Calculated properties

aqueous conversion of [CoBr(H2O)5]²⁺ (octahedral, singlet) to [CoBr(H2O)5]²⁺ (octahedral, quintet) by LC-ωPBE-D3(BJ)/SMD//B3LYP-D4 with no outer waters (remark: not checked against measurements; a species may have a lower form) → standard Gibbs energy change at 25 °C 32.3 kJ/mol
aqueous conversion of [Cd(C3H2O4)(OH)(H2O)3]⁻ (distorted trigonal bipyramidal, singlet, ligand bound by 1 carboxyl O) to [Cd(C3H2O4)(OH)(H2O)2]⁻ (tetrahedral, singlet, ligand bound by 1 carboxyl O), balanced by liquid water; ligand, in any protonation state: malonate by r2SCAN-D4/SMD//B3LYP-D4 with no outer waters (remark: not checked against measurements) → standard Gibbs energy change at 25 °C 2.5 kJ/mol
aqueous conversion of [Ce(C2H3O3)(H2O)7]²⁺ (dodecahedral, doublet, ligand bound by 1 carboxyl O, protonated at alcohol O) to [Ce(C2H3O3)(H2O)6]²⁺ (dodecahedral, doublet, ligand bound by 1 alcohol OH and 1 carboxyl O, protonated at coordinated alcohol O), balanced by liquid water; ligand, in any protonation state: glycolate by LC-ωPBE-D3(BJ)/SMD//B3LYP-D4 with no outer waters (remark: not checked against measurements) → standard Gibbs energy change at 25 °C -10.7 kJ/mol
aqueous conversion of [MoO(C6H5O7)(H2O)2] (octahedral, doublet, ligand bound by 1 alcohol O and 2 carboxyl O, protonated at carboxyl O) to [MoO(C6H6O7)(OH)(H2O)] (octahedral, doublet, ligand bound by 1 alcohol OH and 2 carboxyl O, protonated at carboxyl O and coordinated alcohol O), balanced by liquid water; ligand, in any protonation state: citrate by ωB97M-V/SMD//B3LYP-D4 with 12 explicit outer waters and a learned potential's vibrations (remark: not checked against measurements; unsure by about 10 kJ/mol) → standard Gibbs energy change at 25 °C 16.0 kJ/mol
the aqueous conversion of [WCl2(OH)3(H2O)]⁻ (octahedral, triplet) to [WCl2(OH)3]⁻ (trigonal bipyramidal, triplet), balanced by liquid water by r2SCAN-D4/SMD//B3LYP-D4 with no outer waters (remark: not checked against measurements) → standard Gibbs energy change at 25 °C -2.5 kJ/mol
the aqueous conversion of [Co(C3H4N2)2(OH)(H2O)3]⁺ (octahedral, quartet, ligand bound by 2 ring N, protonated at ring N ×2) to [Co(C3H3N2)(C3H4N2)(H2O)4]⁺ (octahedral, quartet, ligand bound by 2 ring N, protonated at ring N), balanced by liquid water; ligand, in any protonation state: pyrazole by PBE0-D3(BJ)/SMD//B3LYP-D4 with no outer waters (remark: not checked against measurements) → standard Gibbs energy change at 25 °C -4.3 kJ/mol
aqueous conversion of [NiF4(H2O)2]⁻ (octahedral, doublet) to [NiF4(H2O)]⁻ (square pyramidal, doublet), balanced with H2O(l) by LC-ωPBE-D3(BJ)/SMD//B3LYP-D4 with no outer waters (remark: not checked against measurements) → standard Gibbs energy change at 25 °C 6.4 kJ/mol
aqueous conversion of [Ce(H2PO2)(H2O)7]²⁺ (dodecahedral, doublet, ligand bound by 1 O) to [Ce(H2PO2)(H2O)8]²⁺ (capped square antiprismatic, doublet, ligand bound by 1 O), balanced by liquid water; ligand, in any protonation state: hypophosphite by PBE0-D3(BJ)/SMD//B3LYP-D4 with no outer waters (remark: not checked against measurements) → standard Gibbs energy change at 25 °C 4.4 kJ/mol
aqueous conversion of [Fe(C4H14N3)(OH)(H2O)3]³⁺ (octahedral, sextet, ligand bound by 2 amine N, protonated at amine N) to [Fe(C4H15N3)(OH)2(H2O)3]³⁺ (octahedral, sextet, ligand bound by 1 amine N, protonated at amine N ×2), balanced by liquid water; ligand, in any protonation state: diethylenetriamine by r2SCAN-D4/SMD//B3LYP-D4 with no outer waters (remark: not checked against measurements) → standard Gibbs energy change at 25 °C -15.8 kJ/mol
aqueous conversion of [Ca(C5H7O2)(OH)(H2O)3] (distorted octahedral, singlet, ligand bound by 2 carbonyl O) to [Ca(C5H7O2)(OH)(H2O)4] (capped trigonal prismatic, singlet, ligand bound by 2 carbonyl O), balanced by liquid water; ligand, in any protonation state: acetylacetonate by PBE0-D3(BJ)/SMD//B3LYP-D4 with no outer waters (remark: not checked against measurements) → standard Gibbs energy change at 25 °C 3.5 kJ/mol
the aqueous conversion of [AgBr(H2O)2] (distorted T-shaped, singlet) to [AgBr(H2O)] (linear, singlet), balanced by liquid water by PBE0-D3(BJ)/SMD//B3LYP-D4 with no outer waters (remark: not checked against measurements) → standard Gibbs energy change at 25 °C -5.7 kJ/mol
aqueous conversion of [Mg(C3H3O4)(H2O)4]⁺ (octahedral, singlet, ligand bound by 2 carboxyl O, protonated at carboxyl O) to [Mg(C3H3O4)(H2O)5]⁺ (octahedral, singlet, ligand bound by 1 carboxyl O, protonated at carboxyl O), balanced by liquid water; ligand, in any protonation state: malonate by ωB97M-V/SMD//B3LYP-D4 with no outer waters (remark: not checked against measurements) → standard Gibbs energy change at 25 °C 4.8 kJ/mol
aqueous conversion of [GeF(OH)(H2O)2] (seesaw, singlet) to [GeF(OH)] (bent, singlet), balanced with H2O(l) by r2SCAN-D4/SMD//B3LYP-D4 with no outer waters (remark: not checked against measurements) → standard Gibbs energy change at 25 °C 4.8 kJ/mol
aqueous conversion of [Co(C3H4N2)2(OH)(H2O)2]⁺ (trigonal bipyramidal, quartet, ligand bound by 2 ring N, protonated at ring N ×2) to [Co(C3H4N2)2(OH)(H2O)]⁺ (tetrahedral, quartet, ligand bound by 2 ring N, protonated at ring N ×2), balanced by liquid water; ligand, in any protonation state: imidazole by LC-ωPBE-D3(BJ)/SMD//B3LYP-D4 with no outer waters (remark: not checked against measurements) → standard Gibbs energy change at 25 °C -14.3 kJ/mol
aqueous conversion of [Co(NO3)2(H2O)4]⁺ (octahedral, singlet, ligand bound by 2 O) to [Co(NO3)2(H2O)3]⁺ (pentagonal bipyramidal, quintet, ligand bound by 4 O), balanced by liquid water; ligand, in any protonation state: nitrate by LC-ωPBE-D3(BJ)/SMD//B3LYP-D4 with no outer waters (remark: not checked against measurements) → standard Gibbs energy change at 25 °C 19.5 kJ/mol
aqueous conversion of [Hg(C2H3N3)2(H2O)3]²⁺ (distorted square pyramidal, singlet, ligand bound by 2 ring N, protonated at ring N ×2) to [Hg(C2H3N3)2(H2O)2]²⁺ (seesaw, singlet, ligand bound by 2 ring N, protonated at ring N ×2), balanced by liquid water; ligand, in any protonation state: 1,2,4-triazole by ωB97M-V/SMD//B3LYP-D4 with no outer waters (remark: not checked against measurements; a structure keeps a stray imaginary mode) → standard Gibbs energy change at 25 °C -12.5 kJ/mol